Calculated properties

Within rev-vdW-DF2, InB5N4P2 (P-6m2) is found to have a density of states within about 0.4 eV of the Fermi energy of 0.155 states/eV per atom.